Calculated properties

compound; case; functional; remark; Fermi level at the 0/-1 charge-state crossover, relative to the monolayer WSe2 VBM [eV]
Se vacancy with added F near the interface of amorphous HfO2 on monolayer WSe2; 1.6 Å into the monolayer WSe2 from interface 1; TASK; "one site in one model; one charge is only metastable; includes a wider rearrangement of the stack; its depth differs with its charge; the same calculation in HSE06 missed its lab check"; -0.34